Calculated properties

1. Ba₃Sb₂ (space group P3̄m1): PET-OMat-S (machine-learned potential) ΔHf -1.01 eV per atom; vs experimental value: Ba3Sb2 (phase not stated): formation enthalpy -733 kJ/mol
2. NbMo₂Ir (space group Ama2): MS-PBEl ΔHf -0.23 eV per atom
3. IrCu (space group Pm3̄m): DFT (r2SCAN) ΔHf 0.30 eV per atom
4. Y2AlInO6 (space group P21/c): DFT (PBEsol) ΔHf -2.99 eV per atom
5. Rb₂SeI₆ (space group Fm3̄m): DFT (r2SCAN) ΔHf -0.94 eV per atom
6. NaPS₃ (space group Immm): vdW-DF3-opt2 ΔHf -0.62 eV per atom
7. InGaAlSb₃ (space group Cc): DFT (PBEsol) ΔHf -0.10 eV per atom
8. Li2AgAsS4 (space group I-42m): MS2 (remark: doubtful: it includes the strain energy of another functional's geometry) ΔHf -0.64 eV per atom
9. CsCaSbBr₆ (space group P312): DFT (PBEsol) ΔHf -1.52 eV per atom
10. MgGeN₂ (space group R3m): DFT (PBEsol) ΔHf -0.48 eV per atom
11. Sr₂CdTeO₆ (space group Fm3̄m): hybrid DFT (HSE06) ΔHf -1.98 eV per atom
12. Ba₂Sc₂P₂C (space group I4/mmm): DFT (PBEsol) ΔHf -1.00 eV per atom
13. TiTa₅C₃ (space group R3): SevenNet-0 (machine-learned potential) ΔHf -0.66 eV per atom
14. In₃Ga₂Al₂P₇ (space group R3m): PET-OMat-S (machine-learned potential) ΔHf -0.37 eV per atom
15. Ba₄NiZn (space group P4/mmm): PET-OMat-S (machine-learned potential) ΔHf 0.00 eV per atom
16. Bi₂S₂Se (space group Immm): WC ΔHf -0.34 eV per atom
17. La₃FeSb (space group P4mm): DFT (PBEsol) ΔHf -0.51 eV per atom
18. Ti₄AuC₂Sb (space group P6̄m2): DFT (PBEsol) ΔHf -0.74 eV per atom
19. TaNb₃Mo₂C₃ (space group P3m1): PET-MAD-S 1.6 (machine-learned potential) ΔHf -0.47 eV per atom
20. FeCu2Sn4 (space group I4/mmm): r2SCAN+rVV10 ΔHf 0.32 eV per atom
21. TiSn₂SSe₅ (space group P3m1): rVV10 ΔHf -0.56 eV per atom
22. Hg₃ZnS₄ (space group I4̄2m): r2SCAN+D3(BJ)+SOC ΔHf -0.47 eV per atom
23. Pb2Sb2O7 (space group Imma): DFT (PBEsol) ΔHf -1.39 eV per atom
24. Y3Sc2Al2N7 (space group I4/mmm): DFT (r2SCAN) ΔHf -1.63 eV per atom